Calculated properties

underdense amorphous InGaZnO<sub>4</sub> of density 5.24 g/cm³, Zn atom (neighbours O at 1.94, 1.96 and 1.97 Å; nearest metal Ga at 2.81 Å; 2.0 Å from the defect) at an O vacancy (charge +1; the missing O was bonded to 1 In, 1 Ga and 1 Zn; nearest metals Ga at 1.5 Å, Zn at 2.0 Å, In at 2.4 Å, Zn at 3.0 Å and In at 3.6 Å) by LAK on r2SCAN geometries (remark: not checked against measurements; a learned potential made the glass; the isotropic part lacks core polarization; this form is never the stable one in HSE06) => isotropic ⁶⁷Zn hyperfine coupling constant 111 MHz, ⁶⁷Zn HFC tensor principal value of least magnitude 100 MHz, ⁶⁷Zn HFC tensor principal value of intermediate magnitude 108 MHz, ⁶⁷Zn hyperfine tensor eigenvalue of greatest magnitude 127 MHz
adsorbate-free GaAs(110), etch step HCl(g) → Cl (on 1 Ga) + H (on 1 As) (HCl splitting its H-Cl bond, starting over Ga and As), cell area 1.35 nm² by r2SCAN+rVV10 (remark: not checked against measurements) => adsorption energy ΔE<sub>ads</sub> of the unreacted species (more negative = more strongly bound) -0.33 eV, energy change on forming the product from the separated reactants -1.30 eV
the reaction SiI3CH3* → SiI2CH3* + I* on Si-terminated NbSi2(10-12) by RPBE//rev-vdW-DF2 => transition-state energy relative to the gas-phase reactant 0.68 eV
gaseous Mo(MeCp)(CO)2⁻, singlet, anion of: dicarbonyl(methylcyclopentadienyl)molybdenum by r2SCAN-D4//ωB97X-D3(BJ) => ΔE<sub>elec</sub>(triplet − singlet) 0.14 eV
reaction Mo(CH2CHCH2)Cp(CO)2* → MoCp(CO)2* + CH2CHCH2* on Mo(110) precovered with 11.4 H per nm², supercell area of 1.75 nm² by r2SCAN+rVV10//rev-vdW-DF2 (remark: the same calculation in rev-vdW-DF2 missed its lab check on clean surfaces' barriers; the path may rise further; only an estimate, as no saddle converged) => transition-state energy relative to the gas-phase reactant -3.57 eV
O-deficient site (V_O) with added N close to the a-HfO<sub>2</sub>/a-In<sub>2</sub>O<sub>3</sub> interface, z = 2.4 Å into amorphous In<sub>2</sub>O<sub>3</sub>, with z = 0 at interface 1 by hybrid DFT (HSE06) (remark: one site in one model) => total spin magnetisation in charge state +4 1 μB, shortest interatomic distance from the N atom to a bonded neighbour, O, charge state +4 1.323 Å, IAO atomic charge of N for the defect in charge state +4 0.13 e, largest local magnetic moment by Hirshfeld analysis, on N, charge state +4 0.57 μB
m-Hf<sub>0.5</sub>Zr<sub>0.5</sub>O<sub>2</sub> (-111) slab in vacuum (P21/c, 8 cation layers), cations ordered in alternating Hf and Zr planes, 4 H<sub>2</sub>O per surface, in-plane cell area 44 Å² by r2SCAN+rVV10 (remark: not checked against measurements; some molecules are loosely bound and turn easily; sensitive to the arrangement of H) => average bond length of OH bonded to 2 cations on the surface with the higher vacuum level 2.18 Å, mean net charge per OH from Bader analysis (bound to 2 cations, higher-vacuum-level face) -0.69 e, mean Bader charge of H2O bound to no cations (at the face with the higher vacuum level) -0.01 e, mean d(cation–H<sub>2</sub>O) for H<sub>2</sub>O bonded to 1 cation on the face with higher E<sub>vac</sub> 2.33 Å, mean Bader charge on H<sub>2</sub>O coordinated to 1 cation on the higher-vacuum-level side 0.01 e
NEt3 adsorbed on hydroxylated monoclinic HfO2(-111), with 2.3 terminal OH and 2.3 bridging OH per nm², coverage 0.76 per nm², intact by r2SCAN+rVV10 => shortest N_ads–Hf_surf bond distance 2.62 Å, largest change in d(C–N) from the free to the adsorbed molecule 0.037 Å, largest change in d(C–H) from the free to the adsorbed molecule -0.017 Å
CdTe (cadmium telluride), H<sub>i</sub>, energetically preferred configuration in each charge state by DD-r2SCAN (remark: not checked against measurements) => P<sub>min</sub> (q = +1, E<sub>F</sub> at VBM), lowest principal value of the elastic dipole tensor P<sub>ij</sub> (P > 0 for expansion) 5.3 eV, intermediate principal component of the defect elastic dipole in charge state +1, Fermi energy at the valence-band maximum, positive for a defect that expands the host 5.3 eV, largest principal value of the elastic dipole tensor in charge state +1 with the Fermi level at the VBM (positive for lattice expansion) 6.2 eV
boron at the coherent Rh(111)//Ru(0001) interphase boundary, one solute atom per 0.75 nm², with Ru strained -0.6% and -0.6% to fit a 1:1 surface-cell match at 0° rotation by DFT-PBEsol (remark: the same calculation in r2SCAN missed its lab check; an idealized interface, with no sites tried inside the Ru; the conductor would break within itself first) => ΔW<sub>sep</sub> per solute atom (Rice-Wang), solute on the Ru fracture surface, negative for embrittlement 0.17 eV
SiGe (F-43m) with B replacing 3.12% of the Si atoms (7.3×10²⁰ cm⁻³), neutral dopants arranged periodically in an ordered alloy, fixed undoped r2SCAN cell, without spin-orbit interaction by DFT (r2SCAN) (remark: not checked against measurements) => hole–dopant scattering potential (rms matrix element × cell volume) for states 0.57 Å⁻¹ apart and 0.34 eV from the band edge 29 eV Å³
ZrN (zirconium mononitride) in Fm-3m, freestanding 0.4 nm (111) film, 3-layer slab, Zr-terminated on both sides by PBEsol on rescaled r2SCAN geometries => largest atomic moment, m<sub>max</sub> 0.19 μB, lowest signed atom-resolved magnetic moment (positive along the largest moment) -0.01 μB, net magnetic moment per 3-atom cell (sum of atomic moments) 0.37 μB
amorphous 3:2:1 indium-gallium-zinc oxide, Ga atom (bonded to 4 O; 3.93 Å from the defect) (the lower in shift of 2 such) at an O vacancy holding one H (charge +1; as H on metal; the missing O was bonded to 3 In and 1 Ga; nearest metals Ga at 2.1 Å, In at 2.2 Å, In at 2.3 Å, In at 2.6 Å and Zn at 3.6 Å) by DFT (r2SCAN) (remark: not checked against measurements; a learned potential made the glass; without the cell's charged background, about 0.2 eV higher per unit of positive charge; with the core hole its sign may differ) => initial-state Ga 1s core-level shift (CLS) from the mean Ga binding energy in the defect-free film -0.08 eV, Ga 1s BE shift (initial state only, same atom, defective minus pristine) -0.05 eV
C at the Mo(001)/TiN(001) coincidence interface, solute coverage 1 atom per 0.79 nm², 8:9 coincidence cell, 45° rotation, TiN strained -0.7% and -0.7% by DFT (r2SCAN) (remark: not checked against measurements; an idealized interface, with no sites tried inside the TiN) => free surface segregation energy, bulk Mo interstitial site → TiN fracture surface (negative when surface-bound) 0.66 eV
gas-phase dissociative ionization e⁻ + Hf(SiH3)(OMe)3 → Hf(SiH3)(OMe)2⁺ + OCH3 + 2 e⁻ by PBE0-D3(BJ)//ωB97X-D3(BJ) (remark: not checked against measurements) => thermodynamic threshold energy at 0 K 11.27 eV
CH<sub>2</sub>C(C)CH<sub>2</sub>O on Ru(10-15) by rev-vdW-DF2 => smallest bond length between C of the adsorbate and Ru of the surface 2.03 Å, smallest bond length between O of the adsorbate and Ru of the surface 1.92 Å, r<sub>max</sub>(C–C), adsorbate-internal bonds 1.53 Å, maximum C-H bond length within the adsorbate 1.11 Å, adsorbate C–O bond length 1.42 Å
amorphous In-Ga oxide (In:Ga = 3:1), O atom (bonded to 4 In; 3.75 Å from the defect) at an O vacancy (charge 0; the missing O was bonded to 3 In and 1 Ga; nearest metals Ga at 1.5 Å, In at 1.8 Å, In at 2.4 Å, In at 3.3 Å and Ga at 3.3 Å) by HSE06 on r2SCAN geometries (remark: such values missed their lab check; a learned potential made the glass) => ¹⁷O quadrupolar coupling constant C_Q -1.78 MHz
bare Cu(111) slab, C atom (in C3H9GeO3; bonded to 3 H and O; one of 3 alike) of reacted Ge(OMe)4 (split into C3H9GeO3 (on Cu) and CH3O (on Cu)), coverage 1.14 × 10¹⁴ cm⁻² by PBEsol ΔSCF on r2SCAN+rVV10 geometries (remark: its lab check passed, but had no case like this; other products may be lower; the hole is probably overscreened in this small cell; a charge-transfer final state, so the main line may lie higher) => E<sub>B</sub>(C 1s) (E<sub>F</sub> = 0, calibrated to one experimental line) 286.36 eV
isolated system of one neutral strontium atom and one neutral mercury atom, ΔE = E<sub>pair</sub> − ΣE_atom, lowest electronic state identified by scalar-relativistic Hartree-Fock (remark: not checked against measurements) => potential energy of interaction with the atoms 2.4 Å apart 2.898 eV, potential energy of interaction with the atoms 2.6 Å apart 1.846 eV, potential energy of interaction with the atoms 2.8 Å apart 1.252 eV, potential energy of interaction with the atoms 3 Å apart 0.784 eV, potential energy of interaction with the atoms 3.25 Å apart 0.448 eV, potential energy of interaction with the atoms 3.5 Å apart 0.266 eV
CoSi<sub>2</sub>(111) without adsorbates, its outer trilayer consisting of one Co plane between two Si planes, C atom (bonded to H, N and C; one of 2 alike) of intact adsorbed pyridine, coverage 0.91 × 10¹⁴ cm⁻² by RPBE ΔSCF on r2SCAN+rVV10 geometries (remark: its lab check passed, but had no case like this) => E<sub>B</sub>(C 1s) (E<sub>F</sub> = 0, calibrated to one experimental line) 285.06 eV
gas-phase silyl group transfer between TaCl<sub>5</sub> and SiH<sub>4</sub> producing Ta(SiH<sub>3</sub>)Cl<sub>4</sub> and HCl by ωB97M-V//ωB97X-D3(BJ) (remark: not checked against measurements) => enthalpy of reaction at 298 K 117.3 kJ mol⁻¹, Gibbs free energy change for the reaction at 100 °C and 1 bar 110.4 kJ mol⁻¹, Gibbs free energy change for the reaction at 200 °C and 1 bar 108.7 kJ mol⁻¹, Gibbs free energy change for the reaction at 300 °C and 1 bar 106.9 kJ mol⁻¹, Gibbs free energy change for the reaction at 400 °C and 1 bar 105.0 kJ mol⁻¹
a-Si<sub>3</sub>N<sub>4</sub> with F and NH after structural rearrangement, one impact of a neutral 25 eV Ar atom, normal incidence, impact parameters 0.33 Å to H (1.0 Å deep) and 0.78 Å to N (1.8 Å deep), slab at 0 K, depth measured from the topmost host atom, positive inward by r2SCAN molecular dynamics (remark: the total energy wasn't well conserved; one trajectory, not a mean; a learned potential made the glass) => kinetic energy of the projectile at t = 37.5 fs 5.83 eV, kinetic energy of the projectile at t = 49.7 fs 5.10 eV, kinetic energy of the projectile at t = 82 fs 1.51 eV, kinetic energy of the projectile at t = 161.3 fs 1.40 eV, kinetic energy of the projectile at t = 227.8 fs 1.63 eV, kinetic energy of the projectile at t = 271.7 fs 1.64 eV
amorphous 5:1:6 indium-gallium-zinc oxide, O atom (bonded to 2 In and 1 Zn; to 3 In and 1 Zn without the defect; 3.11 Å from the defect) at interstitial H (charge +1; as a hydroxyl; nearest metals Zn at 2.5 Å, Zn at 2.6 Å, In at 2.7 Å, In at 3.0 Å and Zn at 3.3 Å) by HSE06 on r2SCAN geometries (remark: such values missed their lab check; a learned potential made the glass) => ¹⁷O quadrupolar coupling constant C_Q 4.75 MHz
amorphous 2:2:1 indium-gallium-zinc oxide, In atom (bonded to 6 O; 2.76 Å from the defect) at interstitial H (charge +1; as a hydroxyl; nearest metals Zn at 2.4 Å, Zn at 2.6 Å, In at 2.7 Å, In at 2.7 Å and In at 2.8 Å) by DFT (r2SCAN) (remark: such values missed their lab check, which had only other elements; a learned potential made the glass; the sign means little, as η is near 1) => ¹¹⁵In NQCC (C_Q) 97 MHz, asymmetry parameter of the nuclear quadrupole interaction 0.99